## baddeleyite-type HfO2, N on the O site adjacent to Sr on the Hf site, charge +2, spin 1/2, on the O site with 3 Hf at a mean 2.08 Å, about C1 symmetry, nucleus: O with 4 Hf at 2.09 to 2.28 Å, 2.43 Å from the atom with the most spin
HSE06 hybrid DFT results
isotropic ¹⁷O hyperfine constant A_iso: -11.6 MHz
¹⁷O anisotropic HFCC A_aniso (A∥ = A_iso + 2A_aniso): -3.34 MHz
¹⁷O quadrupolar coupling constant C_Q: -1.01 MHz
EFG asymmetry parameter η: 0.29
net unpaired spin inside the atomic Voronoi polyhedron: 0.018 electrons
integrated s spin density inside the atomic PAW sphere: 0.001 electrons

## α-quartz SiO2 (P3221), Zr on Si's site next to interstitial Na, charge 0, spin 1/2, about C1 symmetry, nucleus: O with 2 Si at 1.62 to 1.63 Å, 3.32 Å from the atom with the most spin
HSE06 hybrid DFT results
remark: this charge is never the stable one
isotropic ¹⁷O hyperfine constant A_iso: -10.1 MHz
¹⁷O anisotropic HFCC A_aniso (A∥ = A_iso + 2A_aniso): -1.36 MHz
¹⁷O quadrupolar coupling constant C_Q: -5.41 MHz
EFG asymmetry parameter η: 0.09
net unpaired spin inside the atomic Voronoi polyhedron: 0.022 electrons
integrated s spin density inside the atomic PAW sphere: 0.001 electrons

## B1 MgO, Co on the Mg site, charge -1, spin 1, about Oh symmetry, nucleus: O with 5 Mg at 2.01 to 2.08 Å and 1 Co at 2.21 Å, 2.21 Å from the atom with the most spin, mean of 6 alike
PBEsol on HSE06 geometries results
isotropic ¹⁷O hyperfine constant A_iso: -17.2 MHz
¹⁷O anisotropic HFCC A_aniso (A∥ = A_iso + 2A_aniso): -3.10 MHz
¹⁷O quadrupolar coupling constant C_Q: -0.85 MHz
net unpaired spin inside the atomic Voronoi polyhedron: 0.025 electrons

## theta-Al2O3, Ga on the Al site adjacent to Mg on the Al site, charge +1, spin 1, on the Al site with 4 O at a mean 1.77 Å and the Al site with 6 O at a mean 1.93 Å, about C1 symmetry, nucleus: O with 2 Al at 1.83 to 1.97 Å and 1 Mg at 2.10 Å, 3.18 Å from the atom with the most spin
HSE06 hybrid DFT results
isotropic ¹⁷O hyperfine constant A_iso: -25.2 MHz
¹⁷O anisotropic HFCC A_aniso (A∥ = A_iso + 2A_aniso): -60.8 MHz
¹⁷O quadrupolar coupling constant C_Q: -13.8 MHz
EFG asymmetry parameter η: 0.31
net unpaired spin inside the atomic Voronoi polyhedron: 0.803 electrons
integrated s spin density inside the atomic PAW sphere: 0.012 electrons

## monoclinic ZrO2 (P2_1/c), Ge on the Zr site adjacent to Ge on the Zr site, charge +1, spin 1/2, about Ci symmetry, nucleus: O with 3 Zr at 2.09 to 2.19 Å, 2.5 Å from the atom with the most spin, mean of 2 alike
HSE06 hybrid DFT results
isotropic ¹⁷O hyperfine constant A_iso: -5.05 MHz
¹⁷O anisotropic HFCC A_aniso (A∥ = A_iso + 2A_aniso): -2.79 MHz
¹⁷O quadrupolar coupling constant C_Q: -1.23 MHz
EFG asymmetry parameter η: 0.31
net unpaired spin inside the atomic Voronoi polyhedron: 0.014 electrons
integrated s spin density inside the atomic PAW sphere: 0.001 electrons

## rutile GeO2 (P42/mnm), Si on Ge's site next to a vacancy of O, charge +1, spin 1/2, about C2v symmetry, nucleus: O with 3 Ge at 1.88 to 1.90 Å, 1.88 Å from the atom with the most spin, mean of 2 alike
r2SCAN on HSE06 geometries results
remark: this charge is never the stable one; in a test radical the isotropic part was over 25% off the all-electron value
isotropic ¹⁷O hyperfine constant A_iso: -26.3 MHz
¹⁷O anisotropic HFCC A_aniso (A∥ = A_iso + 2A_aniso): -4.09 MHz

## ordered Hf0.5Zr0.5O2 (Pc), Ga on the Hf site adjacent to an O vacancy defect, polar orthorhombic phase, Hf and Zr in alternate (001) planes, charge -2, spin 1/2, on the O site with 2 Hf and 1 Zr at a mean 2.11 Å, about C1 symmetry, nucleus: O with 2 Hf at 2.11 to 2.25 Å and 2 Zr at 2.16 to 2.20 Å, 2.2 Å from the atom with the most spin
DD-PBE0 on HSE06 geometries results
isotropic ¹⁷O hyperfine constant A_iso: -7.76 MHz
¹⁷O anisotropic HFCC A_aniso (A∥ = A_iso + 2A_aniso): -5.30 MHz
¹⁷O quadrupolar coupling constant C_Q: 1.13 MHz
net unpaired spin inside the atomic Voronoi polyhedron: 0.065 electrons

## hexagonal La2O3, native O interstitial adjacent to a native O interstitial, charge -1, spin 1/2, about C1 symmetry, nucleus: O with 1 O at 1.44 Å and 4 La at 2.47 to 3.11 Å, part of the defect, 4.31 Å from the atom with the most spin
HSE06 hybrid DFT results
remark: this charge is never the stable one
isotropic ¹⁷O hyperfine constant A_iso: -0.19 MHz
¹⁷O anisotropic HFCC A_aniso (A∥ = A_iso + 2A_aniso): 0.17 MHz
¹⁷O quadrupolar coupling constant C_Q: -17.9 MHz
EFG asymmetry parameter η: 0.05
net unpaired spin inside the atomic Voronoi polyhedron: 0.000 electrons
p-orbital spin population in the atom's PAW sphere: 0.001 electrons

## zircon (ZrSiO4), La on the Zr site, charge +1, spin 1, about C1 symmetry, nucleus: O with 1 Si at 1.60 Å, 1 Zr at 2.14 Å and 1 La at 2.44 Å, 2.43 Å from the atom with the most spin
r2SCAN on HSE06 geometries results
remark: the defect's images may have set the spin's place; in a test radical the isotropic part was over 25% off the all-electron value
isotropic ¹⁷O hyperfine constant A_iso: -5.16 MHz
¹⁷O anisotropic HFCC A_aniso (A∥ = A_iso + 2A_aniso): -8.75 MHz

## hafnon (HfSiO4), Fe on the Hf site, charge +1, spin 7/2, about C1 symmetry, nucleus: O with 1 Si at 1.63 Å, 1 Fe at 1.98 Å and 1 Hf at 2.26 Å, 1.98 Å from the atom with the most spin
r2SCAN on HSE06 geometries results
remark: in a test radical the isotropic part was over 25% off the all-electron value
isotropic ¹⁷O hyperfine constant A_iso: -13.6 MHz
¹⁷O anisotropic HFCC A_aniso (A∥ = A_iso + 2A_aniso): -1.48 MHz

## zinc-blende GaP (F-43m), O on the P site adjacent to Si on the Ga site, charge +1, spin 1/2, about Cs symmetry, nucleus: O with 1 Si at 1.64 Å and 1 Ga at 2.00 Å, part of the defect, 2.96 Å from the atom with the most spin
HSE06 hybrid DFT results
remark: this charge is never the stable one
isotropic ¹⁷O hyperfine constant A_iso: -149 MHz
¹⁷O anisotropic HFCC A_aniso (A∥ = A_iso + 2A_aniso): -4.84 MHz
¹⁷O quadrupolar coupling constant C_Q: -5.43 MHz
EFG asymmetry parameter η: 0.33
net unpaired spin inside the atomic Voronoi polyhedron: 0.088 electrons
integrated s spin density inside the atomic PAW sphere: 0.016 electrons

## beta-Ga2O3 (C2/m), Fe on Ga's site next to Li on Ga's site, charge -1, spin 2, on the Ga site with 4 O at a mean 1.84 Å and the Ga site with 6 O at a mean 2.00 Å, about C1 symmetry, nucleus: O with 3 Ga at 1.86 to 2.07 Å and 1 Fe at 2.12 Å, 2.12 Å from the atom with the most spin
HSE06 hybrid DFT results
isotropic ¹⁷O hyperfine constant A_iso: -9.83 MHz
¹⁷O anisotropic HFCC A_aniso (A∥ = A_iso + 2A_aniso): -2.62 MHz
¹⁷O quadrupolar coupling constant C_Q: -2.31 MHz
EFG asymmetry parameter η: 0.16
net unpaired spin inside the atomic Voronoi polyhedron: 0.049 electrons
integrated s spin density inside the atomic PAW sphere: 0.005 electrons

## 4H-SiC (P6_3mc), Al on the Si site adjacent to O on the C site, 4H polytype, charge 0, spin 1/2, on the hexagonal site of C and the quasi-cubic site of Si, about C1 symmetry, nucleus: O with 2 Si at 1.77 to 1.78 Å and 1 Al at 1.94 Å, part of the defect, 2.58 Å from the atom with the most spin
r2SCAN on HSE06 geometries results
remark: in a test radical the isotropic part was over 25% off the all-electron value
isotropic ¹⁷O hyperfine constant A_iso: -169 MHz
¹⁷O anisotropic HFCC A_aniso (A∥ = A_iso + 2A_aniso): -9.33 MHz

## sinoite (Si2N2O), F on the O site adjacent to P on the Si site, charge +1, spin 1/2, about C1 symmetry, nucleus: O with 2 Si at 1.61 to 1.63 Å, 2.98 Å from the atom with the most spin
PBEsol on HSE06 geometries results
isotropic ¹⁷O hyperfine constant A_iso: -4.47 MHz
¹⁷O anisotropic HFCC A_aniso (A∥ = A_iso + 2A_aniso): -2.80 MHz
¹⁷O quadrupolar coupling constant C_Q: -4.88 MHz
net unpaired spin inside the atomic Voronoi polyhedron: 0.030 electrons